Calculated properties

GGA-PBEsol predicts that an As_O center (site 2 of 2) in behoite (BeH2O2) (1 in 16) has a substitution energy of 7.3 eV.

GGA-PBEsol predicts that Si substituting for In in Zr2InN (P63/mmc) (1 in 8) has a substitution energy of 0.1 eV.

PET-OMAD-S (machine-learned potential) predicts that a Sb_Te center in CuZn2GaTe4 (I-42m) (1 in 16) has a substitution energy of 0.9 eV.

r²SCAN+SOC gives a Cu_Pd center (next to 8 Ag and 4 Pd) in Pd4Ag5 (C2/m) (1 in 16) (remark: doubtful: it includes the strain energy of another functional's geometry) a substitution energy of 0.2 eV.

HSE gives a S_O center (site 1 of 2) in CaNi4O8 (R-3m) (1 in 16) (remark: doubtful: it includes the strain energy of another functional's geometry) a substitution energy of 1.0 eV.

SOGGA gives B substituting for Si in CdSiAs2 (P-4m2) (1 in 8) a substitution energy of 1.0 eV.

GGA-PBEsol predicts that a K_Ca center (site 1 of 3) in Ca5P8 (C2/m) (1 in 10) has a substitution energy of 2.8 eV.

r²SCAN gives a Si_Ga center in AuGa2Se4 (P-42m) (1 in 8) a substitution energy of 0.2 eV.

GGA-PBEsol gives a Sr_Ca center in CaMgAl4 (F-43m) (1 in 8) a substitution energy of 0.3 eV.

SG4 gives a La_Y center in Y2PdGa (Fm-3m) (1 in 16) (remark: doubtful: it includes the strain energy of another functional's geometry) a substitution energy of 0.4 eV.

r²SCAN+rVV10 predicts that an Ag_Hg center in ordered Mg0.5Hg0.5Te (Pmn21) (1 in 8) has a substitution energy of 0.8 eV.

MACE-MPA-0 (machine-learned potential) gives Cd substituting for Al (6-fold site) in CaY2Cu2Al7 (R-3m) (1 in 28) a substitution energy of 0.5 eV.

GGA-PBEsol predicts that a Zn_Ge center in D019 Mn3Ge (1 in 6) has a substitution energy of 1.1 eV.

PET-OMat-S (machine-learned potential) predicts that an In_Ge center in Sc2CoAl4Ge2 (I4/mmm) (1 in 8) has a substitution energy of 1.0 eV.

r²SCAN gives a S_Se center in NaCl-type magnesium selenide (1 in 27) a substitution energy of -0.4 eV.

r²SCAN gives a Co_Ni center in Hf3NiSi3 (C2/m) (1 in 6) a substitution energy of 0.4 eV.

r²SCAN+SOC predicts that a Te_Se center (site 6 of 7) in ordered TiPtS0.5Se3.5 (P3m1) (1 in 21) (remark: doubtful: it includes the strain energy of another functional's geometry) has a substitution energy of 0.7 eV.

GGA-PBEsol gives a Te_Zr center in BZO (BaZrO3) (I4/mcm) (1 in 8) a substitution energy of 8.0 eV.

r²SCAN+rVV10 predicts that As substituting for P in monazite-type BiPO4 (P21/c) (1 in 4) has a substitution energy of 4.1 eV.

HSE gives Ta substituting for Hf in HfPdSi (Pnma) (1 in 16) a substitution energy of 1.1 eV.

LDA gives a Cu_Au center (next to 7 Au and 3 In) in Au7In3 (P-3c1) (1 in 42) (remark: doubtful: it includes the strain energy of another functional's geometry) a substitution energy of 0.2 eV.

MACE-MPA-0 (machine-learned potential) gives a Si_Al center in Hf3AlN (Cmcm) (1 in 6) a substitution energy of -0.9 eV.

r²SCAN+rVV10+SOC predicts that Pb substituting for Nb in Nb3Te4 (P63/m) (1 in 12) (remark: doubtful: it includes the strain energy of another functional's geometry) has a substitution energy of 2.6 eV.

HSE predicts that a W_Nb center in Ti3Ta4NbC4 (P3m1) (1 in 4) (remark: doubtful: it includes the strain energy of another functional's geometry) has a substitution energy of 0.6 eV.

r²SCAN+rVV10 predicts that a Sr_Nb center in 1T-niobium diselenide (1 in 9) has a substitution energy of 0.4 eV.

HSE gives a Pb_Sn center in chalcopyrite zinc tin arsenide (I-42d) (1 in 8) a substitution energy of 0.7 eV.

BEEF-vdW gives a Zr_Ni center in L12 Ni3In (1 in 24) (remark: doubtful: it includes the strain energy of another functional's geometry) a substitution energy of -0.7 eV.

GGA-PBEsol gives a Cl_Te center in ordered Cd0.5Zn0.5S0.75Te0.25 (R3m) (1 in 4) a substitution energy of -0.8 eV.

vdW-DF3-opt1 predicts that Ti substituting for Hf (next to 4 Se and 2 Te) in Hf3ZrSe5Te3 (P1) (1 in 6) has a substitution energy of 0.6 eV.

HSE predicts that a Zn_Sn center in WNi9Sn2 (P4/mmm) (1 in 8) has a substitution energy of -0.1 eV.

GGA-PBEsol predicts that Bi substituting for Hf in SrHfO3 (Pnma) (1 in 8) (remark: doubtful) has a substitution energy of 8.4 eV.

LAK gives an As_Se center (10-fold site) in Sr2Bi2O2Se3 (C2/m) (1 in 9) (remark: doubtful: it includes the strain energy of another functional's geometry) a substitution energy of 2.2 eV.